Simulation summary

* TiNi2 (space group P63/mmc, No. 194), (10-10) surface, 12.2 Å thick layer: HSE03 calculated energy gap 0.00 eV
* Sc4Pt3Ag (space group R-3m, No. 166), substitutional titanium on the scandium site (8-fold site), 1-in-16 replacement: r²SCAN length of lattice vector a 4.674 Å, unit-cell edge length c 22.93 Å, average distance from the dopant site to its 8 nearest neighbors 2.739 Å, relative change in volume per atom -0.366 %